First-principles data

[r²SCAN+rVV10] Tl3AsS3 [P213]: formation enthalpy = -0.4 eV/atom
[r2SCAN] titanium copper silicide (TiCu4Si) [Cmcm]: formation enthalpy = -0.3 eV/atom
[r2SCAN] Co3GeSi5 [Cmce]: formation enthalpy = -0.3 eV/atom
[r²SCAN+D4] germanium(II) sulfide (GeS) [Cmcm]: formation enthalpy = -0.3 eV/atom [lab value: GeS (orthorhombic, Pnma): formation enthalpy -69 kJ/mol]
[r²SCAN+rVV10] AgCuHgZnBr6 [P2]: formation enthalpy = -0.6 eV/atom
[r²SCAN+rVV10] tantalum tungsten silicide (Ta2WSi6) [I4/mmm]: formation enthalpy = -0.4 eV/atom
[r2SCAN] AlGeO3 [P-31m]: formation enthalpy = -2.5 eV/atom
[r²SCAN+rVV10] ZnInNS [R3m]: formation enthalpy = -0.5 eV/atom
[r2SCAN] tungsten nickel boride (WNiB2) [C2/m]: formation enthalpy = -0.3 eV/atom
[r²SCANh] lanthanum titanium tantalum oxide (LaTiTaO6) [P312]: formation enthalpy = -3.5 eV/atom
[r2SCAN] AgAu3O6 [P1]: formation enthalpy = -0.1 eV/atom
[r²SCAN+rVV10] CdAs2 [Pna21]: formation enthalpy = -0.1 eV/atom [lab value: CdAs2 (I4122): formation enthalpy -17.6 kJ/mol (298.15 K)]
[r²SCAN+U] Ni5Pd3O12 [R3]: formation enthalpy = -0.9 eV/atom
[r2SCAN] Rb7Hf2Re3O12(BO3)4 [P-1], no spin: formation enthalpy = -2.4 eV/atom
[HSE06+D3] Ge2Sb2TeSe2S2 [P-3m1]: formation enthalpy = -0.2 eV/atom
[r2SCAN] zinc aluminate spinel [Fd-3m]: formation enthalpy = -2.9 eV/atom [lab value: formation enthalpy -2067 kJ/mol (cubic)]
[r2SCAN] Be2Si5H10 [P-1]: formation enthalpy = 0.0 eV/atom
[r2SCAN] AgCuZn2Au2Si2Te8 [P2]: formation enthalpy = -0.2 eV/atom
[r²SCAN+rVV10] Ba2Nd7P6 [C2/m]: formation enthalpy = -1.4 eV/atom
[HSE06] Ba2Sr2Al2TaNbO12 [Pmmm]: formation enthalpy = -3.1 eV/atom
[r²SCAN+rVV10] intermetallic BaAg3 [Pmma]: formation enthalpy = -0.2 eV/atom
[r²SCAN+D4] Ge4Te5 [P-3m1]: formation enthalpy = 0.0 eV/atom
[r2SCAN] Cs6InGaSb4 [P21/m]: formation enthalpy = -0.6 eV/atom
[r2SCAN] Ti2TaW [F-43m]: formation enthalpy = 0.0 eV/atom
[r²SCAN+U] silver indium vanadium oxide (Ag3In2V3O12) [Ia-3d]: formation enthalpy = -1.8 eV/atom
[r²SCAN+rVV10] InSi2P [Cmcm]: formation enthalpy = -0.1 eV/atom
[r2SCAN] BeGeAs2 [I-42d]: formation enthalpy = -0.2 eV/atom
[r2SCAN] intermetallic V6W3Zn [P4/mmm]: formation enthalpy = 0.0 eV/atom
[r2SCAN] intermetallic ThTl3 [Pm-3m]: formation enthalpy = -0.2 eV/atom
[HSE06] YZnPO [P4/nmm]: formation enthalpy = -2.0 eV/atom
[r²SCAN+U] VMoO5F [Pc]: formation enthalpy = -2.2 eV/atom
[r²SCAN+rVV10] rhombohedral arsenic(III) telluride: formation enthalpy = 0.0 eV/atom [lab value: As2Te3 (C2/m): formation enthalpy -9 kcal/mol (298 K)]